Calculated properties

## the aqueous cleavage of the Si-N bond of SiF3-N(SiH3)2 (a cluster model of silicon nitride) by H3PO4, 4 further explicit waters, etchant at 1 mol/L, associative path
ωB97M-V/SMD//B3LYP-D4 results
remark: this method missed its lab check; ωB97M-V's Si-N barriers are far below those from measured etch rates
gas-phase electronic term ΔE‡_gas of the Gibbs energy of activation at 25 °C: -45.8 kJ mol⁻¹
solvation contribution to the Gibbs free energy of activation (implicit solvent, 25 °C): 20.2 kJ mol⁻¹
zero-point vibrational energy (ZPVE) contribution to the Gibbs energy of activation at 25 °C: 0.4 kJ mol⁻¹
ΔH‡_thermal (25 °C, excl. ZPE): -1.8 kJ mol⁻¹
−TΔS‡ at 25 °C: 62.3 kJ mol⁻¹

## hydrolysis of the Ga–N bond in the GaN cluster model Ga(OH)F(H2O)-NHGa(OH)2(H2O) by H2O in aqueous solution, hydrolysis in pure H₂O, 3 explicit waters in addition to the reactants
ωB97M-V/SMD//B3LYP-D4 results
remark: this method missed its lab check; the metal has fewer neighbors than in many solids, so may react far more easily than its film; the metal may hold too few waters; ωB97M-V's barriers on metals are below measured ones; forms with a further bridge, which can be much lower, were left out
gas-phase electronic term ΔE‡_gas of the Gibbs energy of activation at 25 °C: 70.7 kJ mol⁻¹
solvation contribution to the Gibbs free energy of activation (implicit solvent, 25 °C): -12.3 kJ mol⁻¹
zero-point vibrational energy (ZPVE) contribution to the Gibbs energy of activation at 25 °C: -6.1 kJ mol⁻¹
ΔH‡_thermal (25 °C, excl. ZPE): -1.4 kJ mol⁻¹
−TΔS‡ at 25 °C: 2.6 kJ mol⁻¹

## the aqueous cleavage of the Sn-O bond of Sn(OH)3-OIn(OH)2(H2O) (a cluster model of an oxide of In, Ga, Zn or Sn, such as IGZO or ITO) by HF, 3 further explicit waters, etchant at 1 mol/L, a path on which the metal first binds the new group
ωB97M-V/SMD//B3LYP-D4 results
remark: this method missed its lab check; the metal has fewer neighbors than in many solids, so may react far more easily than its film; the metal may hold too few waters; ωB97M-V's barriers on metals are below measured ones; forms with a further bridge, which can be much lower, were left out
gas-phase electronic term ΔE‡_gas of the Gibbs energy of activation at 25 °C: 43.3 kJ mol⁻¹
solvation contribution to the Gibbs free energy of activation (implicit solvent, 25 °C): 9.4 kJ mol⁻¹
zero-point vibrational energy (ZPVE) contribution to the Gibbs energy of activation at 25 °C: -0.2 kJ mol⁻¹
ΔH‡_thermal (25 °C, excl. ZPE): -1.4 kJ mol⁻¹
−TΔS‡ at 25 °C: 2.5 kJ mol⁻¹

## breaking of the Ge-Si bond in a cluster model of SiGe, Ge(SiH3)(OH)F-SiH3, on reaction with F⁻ in the aqueous phase, extra explicit waters: 3, etchant: 1 M, mechanism: associative
ωB97M-V/SMD//B3LYP-D4 results
remark: this method missed its lab check; B3LYP-D4 and ωB97M-V disagree, so the saddle may be misplaced; ωB97M-V's barriers for Ge and SiGe are far above those from measured etch rates
gas-phase electronic term ΔE‡_gas of the Gibbs energy of activation at 25 °C: -21.4 kJ mol⁻¹
solvation contribution to the Gibbs free energy of activation (implicit solvent, 25 °C): 85.4 kJ mol⁻¹
zero-point vibrational energy (ZPVE) contribution to the Gibbs energy of activation at 25 °C: 5.3 kJ mol⁻¹
ΔH‡_thermal (25 °C, excl. ZPE): -0.8 kJ mol⁻¹
−TΔS‡ at 25 °C: 58.2 kJ mol⁻¹

## aqueous cleavage of the Ge-O bond of Ge(GeH3)(OH)2-OGeH3 (a cluster model of germanium's native oxide) by H2O2 (keeping its O-O bond), extra explicit waters: 3, etchant: 1 M, mechanism: associative
ωB97M-V/SMD//B3LYP-D4 results
remark: this method missed its lab check
gas-phase electronic term ΔE‡_gas of the Gibbs energy of activation at 25 °C: -78.3 kJ mol⁻¹
solvation contribution to the Gibbs free energy of activation (implicit solvent, 25 °C): 88.1 kJ mol⁻¹
zero-point vibrational energy (ZPVE) contribution to the Gibbs energy of activation at 25 °C: 9.5 kJ mol⁻¹
ΔH‡_thermal (25 °C, excl. ZPE): -5.5 kJ mol⁻¹
−TΔS‡ at 25 °C: 68.7 kJ mol⁻¹

## the aqueous cleavage of the Ge-Ge bond of GeH2(GeH3)-GeH3 (a cluster model of germanium) by HF2⁻, 2 further explicit waters, etchant at 1 mol/L, direct path with no adduct
ωB97M-V/SMD//B3LYP-D4 results
remark: this method missed its lab check; a lower path may exist; ωB97M-V's barriers for Ge and SiGe are far above those from measured etch rates
gas-phase electronic term ΔE‡_gas of the Gibbs energy of activation at 25 °C: 56.5 kJ mol⁻¹
solvation contribution to the Gibbs free energy of activation (implicit solvent, 25 °C): 47.0 kJ mol⁻¹
zero-point vibrational energy (ZPVE) contribution to the Gibbs energy of activation at 25 °C: -2.7 kJ mol⁻¹
ΔH‡_thermal (25 °C, excl. ZPE): 5.1 kJ mol⁻¹
−TΔS‡ at 25 °C: 39.9 kJ mol⁻¹

## the aqueous cleavage of the Si-O bond of Si(NH2)2(OH)-OSiH3 (a cluster model of silicon oxynitride) by H2PO4⁻, 3 further explicit waters, etchant at 1 mol/L, associative path
ωB97M-V/SMD//B3LYP-D4 results
remark: this method missed its lab check; probably overstates the barrier, as another protonated group would leave first
gas-phase electronic term ΔE‡_gas of the Gibbs energy of activation at 25 °C: 71.9 kJ mol⁻¹
solvation contribution to the Gibbs free energy of activation (implicit solvent, 25 °C): -2.2 kJ mol⁻¹
zero-point vibrational energy (ZPVE) contribution to the Gibbs energy of activation at 25 °C: -10.8 kJ mol⁻¹
ΔH‡_thermal (25 °C, excl. ZPE): -0.7 kJ mol⁻¹
−TΔS‡ at 25 °C: 1.9 kJ mol⁻¹

## cleavage of the Sc–O bond by aqueous OH⁻ in the Sc(OH)2(H2O)-OSc(OH)2(H2O) cluster model of Sc2O3, hydrolysis reaction, 3 additional explicit waters, etchant concentration 1 mol/L
ωB97M-V/SMD//B3LYP-D4 results
remark: this method missed its lab check; a lower path may exist; the metal has fewer neighbors than in many solids, so may react far more easily than its film; the metal may hold too few waters; ωB97M-V's barriers on metals are below measured ones; forms with a further bridge, which can be much lower, were left out
gas-phase electronic term ΔE‡_gas of the Gibbs energy of activation at 25 °C: 90.9 kJ mol⁻¹
solvation contribution to the Gibbs free energy of activation (implicit solvent, 25 °C): -44.8 kJ mol⁻¹
zero-point vibrational energy (ZPVE) contribution to the Gibbs energy of activation at 25 °C: -5.2 kJ mol⁻¹
ΔH‡_thermal (25 °C, excl. ZPE): 0.6 kJ mol⁻¹
−TΔS‡ at 25 °C: -1.1 kJ mol⁻¹

## cleavage of the Mo–O bond by aqueous H2PO4⁻ in the MoO2(OH)-OMoO2OH cluster model of MoO3, microsolvated by 3 extra waters, 1 mol/L etchant, metal binds the entering ligand first
ωB97M-V/SMD//B3LYP-D4 results
remark: this method missed its lab check; the metal has fewer neighbors than in many solids, so may react far more easily than its film; the metal may hold too few waters; ωB97M-V's barriers on metals are below measured ones; forms with a further bridge, which can be much lower, were left out
gas-phase electronic term ΔE‡_gas of the Gibbs energy of activation at 25 °C: 87.9 kJ mol⁻¹
solvation contribution to the Gibbs free energy of activation (implicit solvent, 25 °C): -51.0 kJ mol⁻¹
zero-point vibrational energy (ZPVE) contribution to the Gibbs energy of activation at 25 °C: -8.2 kJ mol⁻¹
ΔH‡_thermal (25 °C, excl. ZPE): -1.6 kJ mol⁻¹
−TΔS‡ at 25 °C: 4.5 kJ mol⁻¹

## the aqueous cleavage of the Y-O bond of Y(OH)2(H2O)-OSi(OH)3 (a cluster model of a silicate of Y) by acid hydrolysis with H3O⁺, 3 further explicit waters, etchant at 1 mol/L, hydrolysis
ωB97M-V/SMD//B3LYP-D4 results
remark: this method missed its lab check; the metal has fewer neighbors than in many solids, so may react far more easily than its film; the metal may hold too few waters; ωB97M-V's barriers on metals are below measured ones; forms with a further bridge, which can be much lower, were left out
gas-phase electronic term ΔE‡_gas of the Gibbs energy of activation at 25 °C: -9.4 kJ mol⁻¹
solvation contribution to the Gibbs free energy of activation (implicit solvent, 25 °C): 59.5 kJ mol⁻¹
zero-point vibrational energy (ZPVE) contribution to the Gibbs energy of activation at 25 °C: -2.5 kJ mol⁻¹
ΔH‡_thermal (25 °C, excl. ZPE): -4.3 kJ mol⁻¹

## Si–Si bond-breaking reaction of NH4⁺/F⁻ with SiH2(OH)-SiH3, a cluster model for silicon, in water, with 3 extra water molecules treated explicitly, 1 mol L⁻¹ preassembled etchant, via an associative pathway
ωB97M-V/SMD//B3LYP-D4 results
remark: this method missed its lab check
gas-phase electronic term ΔE‡_gas of the Gibbs energy of activation at 25 °C: 2.6 kJ mol⁻¹
solvation contribution to the Gibbs free energy of activation (implicit solvent, 25 °C): -3.9 kJ mol⁻¹
zero-point vibrational energy (ZPVE) contribution to the Gibbs energy of activation at 25 °C: 6.2 kJ mol⁻¹
ΔH‡_thermal (25 °C, excl. ZPE): -0.3 kJ mol⁻¹
−TΔS‡ at 25 °C: 51.1 kJ mol⁻¹

## aqueous cleavage of the Ge-Si bond of Ge(OH)-Si at a corner of a ten-atom cage cut from silicon and capped with H, as on a (111) face, with Si elsewhere (a cluster model of SiGe) by water, in neat water with 3 additional explicit waters, direct route without adduct formation
ωB97M-V/SMD//B3LYP-D4 results
remark: this method missed its lab check; ωB97M-V's barriers for Ge and SiGe are far above those from measured etch rates
gas-phase electronic term ΔE‡_gas of the Gibbs energy of activation at 25 °C: 155.4 kJ mol⁻¹
solvation contribution to the Gibbs free energy of activation (implicit solvent, 25 °C): -41.3 kJ mol⁻¹
zero-point vibrational energy (ZPVE) contribution to the Gibbs energy of activation at 25 °C: -8.5 kJ mol⁻¹
ΔH‡_thermal (25 °C, excl. ZPE): 0.4 kJ mol⁻¹
−TΔS‡ at 25 °C: 44.4 kJ mol⁻¹

## hydrolysis of the In–O bond in the In2O3 cluster model InF2(H2O)-OIn(OH)2(H2O) by H2O in aqueous solution, hydrolysis in pure H₂O, 3 explicit waters in addition to the reactants
ωB97M-V/SMD//B3LYP-D4 results
remark: this method missed its lab check; the metal has fewer neighbors than in many solids, so may react far more easily than its film; the metal may hold too few waters; ωB97M-V's barriers on metals are below measured ones; forms with a further bridge, which can be much lower, were left out
gas-phase electronic term ΔE‡_gas of the Gibbs energy of activation at 25 °C: 17.5 kJ mol⁻¹
solvation contribution to the Gibbs free energy of activation (implicit solvent, 25 °C): 24.2 kJ mol⁻¹
zero-point vibrational energy (ZPVE) contribution to the Gibbs energy of activation at 25 °C: 0.0 kJ mol⁻¹
ΔH‡_thermal (25 °C, excl. ZPE): -4.1 kJ mol⁻¹
−TΔS‡ at 25 °C: 7.7 kJ mol⁻¹

## aqueous cleavage of the Si-O bond of SiH(SiH3)2-OH (a cluster model of silicon) by OH⁻, extra explicit waters: 3, etchant: 1 M, mechanism: associative
ωB97M-V/SMD//B3LYP-D4 results
remark: this method missed its lab check
gas-phase electronic term ΔE‡_gas of the Gibbs energy of activation at 25 °C: 47.4 kJ mol⁻¹
solvation contribution to the Gibbs free energy of activation (implicit solvent, 25 °C): -5.6 kJ mol⁻¹
zero-point vibrational energy (ZPVE) contribution to the Gibbs energy of activation at 25 °C: -1.3 kJ mol⁻¹
ΔH‡_thermal (25 °C, excl. ZPE): -4.3 kJ mol⁻¹
−TΔS‡ at 25 °C: 12.2 kJ mol⁻¹

## breaking of the Si-N bond by OH⁻(aq) in SiN_x modeled as the cluster SiF3-N(SiH3)2, extra explicit waters: 2, etchant: 1 M, mechanism: associative
ωB97M-V/SMD//B3LYP-D4 results
remark: this method missed its lab check; ωB97M-V's Si-N barriers are far below those from measured etch rates
gas-phase electronic term ΔE‡_gas of the Gibbs energy of activation at 25 °C: 83.7 kJ mol⁻¹
solvation contribution to the Gibbs free energy of activation (implicit solvent, 25 °C): 12.2 kJ mol⁻¹
zero-point vibrational energy (ZPVE) contribution to the Gibbs energy of activation at 25 °C: -13.2 kJ mol⁻¹
ΔH‡_thermal (25 °C, excl. ZPE): -1.8 kJ mol⁻¹
−TΔS‡ at 25 °C: 2.2 kJ mol⁻¹

## the aqueous cleavage of the Ti-O bond of Ti(OH)F2-OTi(OH)3 (a cluster model of TiO2) by HF, 3 further explicit waters, etchant at 1 mol/L, a path on which the metal first binds the new group
ωB97M-V/SMD//B3LYP-D4 results
remark: this method missed its lab check; rough, as its top isn't a saddle; the metal has fewer neighbors than in many solids, so may react far more easily than its film; the metal may hold too few waters; ωB97M-V's barriers on metals are below measured ones; forms with a further bridge, which can be much lower, were left out
gas-phase electronic term ΔE‡_gas of the Gibbs energy of activation at 25 °C: 151.6 kJ mol⁻¹
solvation contribution to the Gibbs free energy of activation (implicit solvent, 25 °C): -97.3 kJ mol⁻¹
zero-point vibrational energy (ZPVE) contribution to the Gibbs energy of activation at 25 °C: 5.7 kJ mol⁻¹
ΔH‡_thermal (25 °C, excl. ZPE): -1.3 kJ mol⁻¹
−TΔS‡ at 25 °C: 0.6 kJ mol⁻¹